DFT results

* m-zirconium dioxide, N-Y pair (N(O)–Y(Zr)), charge +3, spin 1/2, on the O site with 3 Zr at a mean 2.09 Å, about C1 symmetry, nucleus: Zr with 7 O at 2.02 to 2.31 Å and 1 N at 2.62 Å, 2.62 Å from the atom with the most spin: PBEsol on HSE06 geometries ⁹¹Zr quadrupole coupling constant CQ 49.6 MHz, spin density integrated over the atom's Voronoi cell 0.004 electrons
* ordered Hf0.5Zr0.5O2 (space group #7), W-vacancy pair (W(Hf)–v(Hf)), polar orthorhombic phase, Hf and Zr in alternate (001) planes, charge -1, spin 1/2, about C1 symmetry, nucleus: Zr with 7 O at 2.01 to 2.28 Å, 2.15 Å from the atom with the most spin: r2SCAN on HSE06 geometries (remark: this charge is never the stable one) ⁹¹Zr quadrupole coupling constant CQ -16.9 MHz, spin density integrated over the atom's Voronoi cell -0.011 electrons